| crystal | case | functional | remark | result |
|---|---|---|---|---|
| hydroxylated monoclinic ZrO<sub>2</sub>(-111), with 4.5 bridging OH per nm² | reaction O-H* + HfCp(NMe2)3 → O-Hf(C5H5)(NMe2)2* + HNMe2 (first ligand exchange), lateral cell size 1.33 nm² | rev-vdW-DF2//r2SCAN+rVV10 | not checked against measurements; includes a rearrangement of the surface | E<sub>ads</sub> before reaction (negative = bound) -1.20 eV |
| Si(111):H | reaction CH3(g) + H* → CH4(g) (abstraction by a radical) at a surface Si atom, lateral cell area of 1.15 nm² | RPBE//r2SCAN+rVV10 | not checked against measurements | reactant adsorption energy (negative if bound) 0.03 eV; energy of reaction between isolated reactants and isolated products -1.31 eV; energy of the adsorbed products relative to the separated reactants, before desorption -1.26 eV; product desorption energy -0.05 eV |
| Ge(100)-(2×1)-H with singly H-terminated dimer atoms | reaction Ge-H* + AlMe2(OiPr) → Ge-Me* + AlHMe(OiPr) (ligand's swap with surface hydrogen), lateral cell area of 1.28 nm² | HSE06-D3(BJ)//r2SCAN+rVV10 | not checked against measurements | reactant adsorption energy (negative if bound) -0.76 eV; energy of reaction between isolated reactants and isolated products 0.09 eV; energy of the adsorbed products relative to the separated reactants, before desorption -0.59 eV; product desorption energy 0.69 eV |
| diamond(100)-(2×1) with 1 H per dimer carbon (2 per dimer) | etch step (*C)2(*CH)CH + NF2(g) → (*C)2(*CH)C• + NHF2(g) (NF2• taking H), 1.01 nm² slab model | rev-vdW-DF2//r2SCAN+rVV10 | not checked against measurements | E<sub>ads</sub> of the reactant (negative if bound) -0.12 eV; E(separated products) − E(separated reactants) 1.31 eV |
| β-ZrF<sub>4</sub> (100) surface | ligand transfer F* + TiBr4 → Br* + TiFBr3, which hands Br to a top Zr atom (originally bonded to 6 F), A = 1.54 nm² per surface cell | ωB97M-V//r2SCAN+rVV10 | not checked against measurements | reactant adsorption energy before reaction (negative means binding) -0.89 eV; E<sub>rxn</sub>, isolated reactants to isolated products 0.05 eV; ΔE from separated reactants to adsorbed products, prior to desorption -0.83 eV; E<sub>des</sub> of the gaseous product 0.88 eV |
| α-cristobalite SiO2(101) with 4.9 single silanols per nm² | reaction Ge-O-H* + SiH3(NiPr2) → Ge-O-SiH3* + HNiPr2 (next cycle's ligand exchange; following O-H* + GeCl4 → O-GeCl3* + HCl and then O-GeCl3* + H2O → O-GeCl2(OH)* + HCl and then O-GeCl2(OH)* + H2O → O-GeCl(OH)2* + HCl and then O-GeCl(OH)2* + H2O → O-Ge(OH)3* + HCl; the grafted Ge is bonded to one O of the surface), 1.63 nm² cell | RPBE//r2SCAN+rVV10 | not checked against measurements | E<sub>ads</sub> before reaction (negative = bound) 0.31 eV; E(separated products) − E(separated reactants) -0.63 eV; reaction energy ΔE at the best site sampled, with reactants and products at infinite separation -0.63 eV; reaction energy ΔE<sub>r</sub> before product desorption, referenced to the separated reactants -0.29 eV; gaseous product desorption energy -0.34 eV |
| amorphous Si3N4 with 4.3 F and 4.3 NH per nm² | etch step (*N)2SiF2 + H(g) → (*N)SiF2• + *NH (H• breaking the Si-N back bond, from the N side; once the site has reacted with 1 HF), at a site with one Si that starts bonded to F at 1.58, F at 1.58, N at 1.72 and N at 1.74 Å, whose 1.74 Å bond breaks, 1.16 nm² cell | r2SCAN+rVV10 | not checked against measurements; one patch of a glass that a learned potential made; one site of one small amorphous model; the surface is metastable, as it has a lower form | E<sub>ads</sub> of the reactant (negative if bound) -0.12 eV; reaction energy at the most favourable site found (product relative to separated reactants) -0.47 eV |
| clean (10-10)-oriented GaN surface | reaction NH2N(CH3)2(g) → NH2* + N(CH3)2* (dissociative adsorption; NH2 goes to the N atom and N(CH3)2 to the Ga atom) at two bonded surface atoms (bare Ga and bare N), lateral cell area of 1.32 nm² | rev-vdW-DF2//r2SCAN+rVV10 | not checked against measurements | reactant adsorption energy (negative if bound) -2.10 eV; ΔE<sub>rxn</sub> from the separated reactants to the product -2.00 eV |
| Si(001)-2×1 with H termination | reaction GeH3(g) + H* → GeH4(g) (abstraction by a radical) at a surface Ge atom next to Si, lateral cell size 2.36 nm² | HSE06-D3(BJ)//r2SCAN+rVV10 | not checked against measurements | E<sub>ads</sub> before reaction (negative = bound) -0.33 eV; E(separated products) − E(separated reactants) -0.55 eV; reaction energy ΔE<sub>r</sub> before product desorption, referenced to the separated reactants -0.81 eV; gaseous product desorption energy 0.25 eV |
| amorphous Al2O3 with 7.2 F per nm² | etch step *AlF2 + HF(g) → *AlF2-F + H (on 1 O) (HF splitting its H-F bond), at a site with one Al that starts bonded to F at 1.65, F at 1.72, O at 1.79 and O at 1.82 Å, 1.11 nm² cell | RPBE//r2SCAN+rVV10 | not checked against measurements; one patch of a glass that a learned potential made; one site of one small amorphous model; the surface is metastable, as it has a lower form | E<sub>ads</sub> of the reactant (negative if bound) -0.62 eV; reaction energy ΔE<sub>r</sub> (product relative to isolated reactants) -0.51 eV |
| hydroxylated hexagonal La2O3(0001), with 10.0 OH per nm² | reaction OH* + H2S → SH* + H2O (surface group's replacement), 1.20 nm² cell | rev-vdW-DF2//r2SCAN+rVV10 | not checked against measurements | reactant adsorption energy (negative if bound) -0.40 eV |
| bare InP(110) | reaction AlMe3 → AlMe2* + Me* (dissociative adsorption), 1.47 nm² cell | rev-vdW-DF2//r2SCAN+rVV10 | not checked against measurements | reactant adsorption energy (negative if bound) -1.19 eV; ΔE<sub>rxn</sub> from the separated reactants to the product -1.10 eV; reaction energy relative to the separated reactants, product at the best site found -1.18 eV |
| MgCl<sub>2</sub>(10-14) surface | ligand transfer Cl* + BBr3 → Br* + BClBr2, which hands Br to a top Mg atom (originally bonded to 5 Cl), A = 1.56 nm² per surface cell | RPBE//r2SCAN+rVV10 | not checked against measurements | reactant adsorption energy before reaction (negative means binding) 0.31 eV; E<sub>rxn</sub>, isolated reactants to isolated products -0.04 eV; ΔE from separated reactants to adsorbed products, prior to desorption 0.13 eV; E<sub>des</sub> of the gaseous product -0.18 eV |
| LaF<sub>3</sub>(0001) surface | ligand transfer F* + SnCl4 → Cl* + SnFCl3, which hands Cl to a top La atom (originally bonded to 9 F), A = 1.33 nm² per surface cell | ωB97M-V//r2SCAN+rVV10 | not checked against measurements | reactant adsorption energy before reaction (negative means binding) -1.26 eV; E<sub>rxn</sub>, isolated reactants to isolated products 0.14 eV; ΔE from separated reactants to adsorbed products, prior to desorption -1.16 eV; E<sub>des</sub> of the gaseous product 1.30 eV |
| otherwise bare GaAs(001)-c(4×4)α surface | reaction H2(g) + Cl* → H* + HCl(g) (exchange with a surface group; the molecule's H atom bonds to the surface group's Cl atom, and the rest of the molecule stays on the surface) at a surface Ga atom, an adjacent As H-terminated, middle dimer in its block, cell 1.28 nm² | rev-vdW-DF2//r2SCAN+rVV10 | not checked against measurements | reactant adsorption energy (negative if bound) -0.07 eV; energy of reaction between isolated reactants and isolated products 1.02 eV; energy of the adsorbed products relative to the separated reactants, before desorption 0.89 eV; product desorption energy 0.14 eV |
| bare Au(111) surface | etch step CH3Cl(g) → CH3 (on 1 Au) + Cl (on 3 Au) (CH3Cl breaking its C-Cl bond), A = 1.16 nm² per surface cell | RPBE//r2SCAN+rVV10 | not checked against measurements | reactant adsorption energy before reaction (negative means binding) 0.22 eV; ΔE from the separated reactants to the product 0.75 eV |
| LiF(100) surface | ligand transfer F* + SiBr4 → Br* + SiFBr3, which hands Br to a top Li atom (originally bonded to 5 F), A = 1.18 nm² per surface cell | rev-vdW-DF2//r2SCAN+rVV10 | not checked against measurements | reactant adsorption energy before reaction (negative means binding) -0.34 eV; E<sub>rxn</sub>, isolated reactants to isolated products -0.07 eV; ΔE from separated reactants to adsorbed products, prior to desorption -0.44 eV; E<sub>des</sub> of the gaseous product 0.38 eV |
| GaF3(01-12) at its fivefold site | ligand transfer F* + SiCl4 → Cl* + SiFCl3, which hands Cl to a top Ga atom (originally bonded to 5 F; already with 1 Cl in place of as many F), 2.01 nm² cell | RPBE//r2SCAN+rVV10 | not checked against measurements | reactant adsorption energy before reaction (negative means binding) 0.46 eV |
| (2×1) phase of Cl-covered Ge(001) | reaction GeCl2(g) + Cl* → GeCl3* (insertion in a surface bond) at a surface Sn atom next to Ge, lateral cell area of 2.56 nm² | HSE06-D3(BJ)//r2SCAN+rVV10 | not checked against measurements | reactant adsorption energy (negative if bound) -0.50 eV; ΔE<sub>rxn</sub> from the separated reactants to the product -0.91 eV |
| bare anatase TiO2(001) | etch step *TiF3 + HF(g) → *TiF3-F + H (on 1 OH) (HF splitting its H-F bond; once the site has reacted with 3 HF), 1.28 nm² cell | ωB97M-V//r2SCAN+rVV10 | not checked against measurements; the surface is metastable, as it has a lower form | reactant adsorption energy before reaction (negative means binding) -0.65 eV; ΔE from the separated reactants to the product -0.69 eV |
| clean (110)-oriented GaSb surface | reaction Sb(CH3)3(g) → Sb(CH3)2* + CH3* (dissociative adsorption; Sb(CH3)2 goes to the Sb atom and CH3 to the Ga atom) at two bonded surface atoms (bare Ga and bare Sb), lateral cell area of 1.58 nm² | RPBE//r2SCAN+rVV10 | not checked against measurements | reactant adsorption energy (negative if bound) -0.11 eV; ΔE<sub>rxn</sub> from the separated reactants to the product -0.26 eV |
| wurtzite-structured ZnO(10-10) with no adsorbates | reaction AlMe2(OiPr) → AlMe(OiPr)* + Me* (dissociative adsorption), lateral cell area of 1.34 nm² | ωB97M-V//r2SCAN+rVV10 | not checked against measurements | reactant adsorption energy (negative if bound) -3.29 eV; ΔE<sub>rxn</sub> from the separated reactants to the product -3.71 eV |
| bare RuO2(110) | etch step *Ru + *OH + HF(g) → *Ru-F + H2O(g) (HF turning OH into H2O; once the site has reacted with 1 HF), 1.18 nm² cell | RPBE//r2SCAN+rVV10 | not checked against measurements; its electronic state is in doubt; r2SCAN+rVV10's magnetism here may be an artefact | reactant adsorption energy before reaction (negative means binding) -0.54 eV; E<sub>rxn</sub>, isolated reactants to isolated products 0.88 eV; lowest reaction energy found among the sites, separated reactants to separated products 0.11 eV; ΔE from separated reactants to adsorbed products, prior to desorption -0.53 eV |
| In<sub>2</sub>O<sub>3</sub>(111) (bixbyite, Ia-3, fluorinated surface, 3.4 F/nm²) | ligand transfer F* + Al(C2H5)3 → C2H5* + AlF(C2H5)2, which hands C2H5 to a top In atom (originally bonded to 3 O and 3 F), A = 1.78 nm² per surface cell | RPBE//r2SCAN+rVV10 | not checked against measurements; the reagent may bind far more strongly at the surface's O | reactant adsorption energy before reaction (negative means binding) -0.10 eV |